DFT results

SnBiScSe4, isolated sheet by DFT-PBE -> avg. NN distance r_NN 2.840 Å, z_max − z_min of the atomic positions 10.21 Å, lattice parameter a 4.101 Å, average nearest-neighbor distance at the 6-coordinate Sc site 2.792 Å